Simulation summary

Q: What does r2SCAN+U shifted to the HSE06 gap give for Mg$_{30}$CoSnO$_{32}$ [No. 123]?
A: The calculated E$_{onset}$ − E$_g$ is 0.93 eV, the direct absorption onset at α = 10 μm⁻¹ is 3.33 eV, the α$_{direct}$ at λ = 589 nm is 0.00 per μm and the theoretical maximum power conversion efficiency of a 0.5 μm thick solar cell from direct absorption is 2.2 %.

Q: What does r2SCAN+rVV10 shifted to the HSE06 gap give for Y$_4$Te$_2$SeS$_4$ [No. 12]?
A: The calculated E$_{onset}$ − E$_g$ is 0.25 eV, the direct absorption onset at α = 10 μm⁻¹ is 3.08 eV, the α$_{direct}$ at λ = 589 nm is 0.00 per μm and the theoretical maximum power conversion efficiency of a 0.5 μm thick solar cell from direct absorption is 12.1 %.

Task: estimate the r2SCAN shifted to the HSE06 gap result for CaRhF$_6$ [No. 12].
Answer: calculated E$_{onset}$ − E$_g$ 0.03 eV, direct absorption onset at α = 10 μm⁻¹ 3.56 eV, α$_{direct}$ at λ = 589 nm 0.00 per μm and theoretical maximum power conversion efficiency of a 0.5 μm thick solar cell from direct absorption 7.4 %

Q: What does r2SCAN shifted to the HSE06 gap give for SrIrO$_4$ [No. 15]?
A: The calculated E$_{onset}$ − E$_g$ is 0.03 eV, the direct absorption onset at α = 10 μm⁻¹ is 2.16 eV, the α$_{direct}$ at λ = 589 nm is 4.2 per μm and the theoretical maximum power conversion efficiency of a 0.5 μm thick solar cell from direct absorption is 23.4 %.

Q: What does r2SCAN+rVV10 shifted to the HSE06 gap give for C$_6$H$_{18}$MnN$_4$Se$_3$Sn [No. 2]?
A: The calculated E$_{onset}$ − E$_g$ is 0.09 eV, the direct absorption onset at α = 10 μm⁻¹ is 3.69 eV, the α$_{direct}$ at λ = 589 nm is 0.00 per μm and the theoretical maximum power conversion efficiency of a 0.5 μm thick solar cell from direct absorption is 9.8 %.

Task: estimate the r2SCAN shifted to the HSE06 gap result for Ca$_2$CuUS$_5$ [No. 36].
Answer: calculated E$_{onset}$ − E$_g$ 0.23 eV, direct absorption onset at α = 10 μm⁻¹ 2.59 eV, α$_{direct}$ at λ = 589 nm 3.5 per μm and theoretical maximum power conversion efficiency of a 0.5 μm thick solar cell from direct absorption 22.3 %

Q: What does r2SCAN+rVV10 shifted to the HSE06 gap give for In$_2$GaAs$_3$ [No. 119]?
A: The calculated E$_{onset}$ − E$_g$ is 0.11 eV, the direct absorption onset at α = 10 μm⁻¹ is 2.16 eV, the α$_{direct}$ at λ = 589 nm is 9.1 per μm and the theoretical maximum power conversion efficiency of a 0.5 μm thick solar cell from direct absorption is 17.0 %.

Task: estimate the r2SCAN+rVV10 shifted to the HSE06 gap result for Bi$_3$AlS$_6$ [No. 36].
Answer: calculated E$_{onset}$ − E$_g$ 0.22 eV, direct absorption onset at α = 10 μm⁻¹ 2.61 eV, α$_{direct}$ at λ = 589 nm 0.00 per μm and theoretical maximum power conversion efficiency of a 0.5 μm thick solar cell from direct absorption 12.2 %